First-principles data

Calculations on MgIrP in P-6m2, no. 187 with PBEsol (remark: without LO-TO splitting) yield a top optical phonon of 415 cm-1.
Calculations on MgPb2Zn2Se5 in I-4m2, no. 119 with PBEsol yield a volume of 28.6 Å³/atom.
With PET-OMat-S (machine-learned potential), we obtain for Ag2HgGeS2Se2 in Fmm2, no. 42 a bulk modulus of 47 GPa.
With HSE06, we obtain for SrB2PtO6 in R-3, no. 148 (under 2 GPa) a calculated band gap of 4.08 eV.
Calculations on BaCu2GeSe4 in I222, no. 23 (-0.75% isotropic strain within the (001) plane) with PET-MAD-S 1.6+D3(BJ) (machine-learned potential) (remark: without LO-TO splitting) yield a top optical phonon of 276 cm-1.
Calculations on Ca2Li3Ga in Cm, no. 8 (fixed Ca2Au3Ga cell) with HSE06 yield a calculated band gap of 0.00 eV.
Calculations on MoRu2Si in P4/mmm with LDA yield a bulk modulus of 310 GPa.
With PBEsol, we obtain for SrFeOsO6 in P312, no. 149 (remark: doubtful) a shear modulus (Hill average) of 44.18 GPa, a Young's modulus (Hill average) of 116.6 GPa, a highest zone-centre vibration of the computed cell of 692.0 cm⁻¹, a largest spin moment on one atom of 1.304 μB, an energy of mixing from SrOs2O6 and SrFe2O6 in the P-31m structure of -77.84 meV/atom and a Poisson's ratio (Hill average) of 0.320.
Calculations on Eu4PtPd in C2/m, no. 12 with PBEsol yield a volume of 32.1 Å³/atom.
Calculations on Ti3Cu2Al in P4/mmm, no. 123 with PET-OMat-S (machine-learned potential) (remark: without LO-TO splitting) yield a top optical phonon of 314 cm-1.
With DSH, we obtain for CaZnBiH in P3m1 a calculated band gap of 1.16 eV.
With r2SCAN, we obtain for TiSi in Cmcm, no. 63 a lowest optical phonon at the zone centre (negative if imaginary) of 194.3 cm⁻¹.
With HSE06, we obtain for SrBe2P2 in I4/mmm, no. 139 a calculated smallest direct gap of 1.509 eV.
With r2SCAN, we obtain for BaSrBi2S5 in Cm, no. 8 (remark: without LO-TO splitting) a top optical phonon of 277 cm-1.
With PBEsol, we obtain for Al2STe2 in Imm2, no. 44 (fixed Ga2STe2 cell) a calculated smallest direct gap of 2.169 eV.
With r2SCAN, we obtain for Ba2CdBi2 in Cmc21, no. 36 an energy of formation of -0.96 eV/atom.
With r2SCAN+rVV10, we obtain for Mg3NCl2I in Pm, no. 6 a density of 2.915 g/cm³, a mean distance to the nearest neighbour of 2.225 Å, a lattice constant a of 6.465 Å, a lattice constant b of 3.744 Å, a lattice constant c of 6.703 Å and a β of the conventional cell of 91.97 °.
With LDA, we obtain for Al2PN in P-4m2, no. 115 a calculated band gap of 0.00 eV.
With r2SCAN, we obtain for Pt3Pd3Ag3AlIn2 in Cmm2, no. 35 a volume of 16.3 Å³/atom.
With HSE06, we obtain for Zr2InSn in P4/mmm, no. 123 an energy of formation of -0.44 eV/atom.
With PBEsol, we obtain for Pb3Zn2Se5 in C2/m, no. 12 (remark: without LO-TO splitting) a top optical phonon of 252 cm-1.
With r2SCAN, we obtain for Ca2Ag3Ga in Cm, no. 8 a volume of 22.5 Å³/atom.
Calculations on AlTe in R-3m, no. 166 (-0.75% isotropic strain within the (0001) plane) with evGW0@r2SCAN yield a calculated smallest direct gap of 2.962 eV.
With SevenNet-l3i5 (machine-learned potential), we obtain for CdHg6Se5Te2 in R3m, no. 160 an energy of formation of -0.24 eV/atom.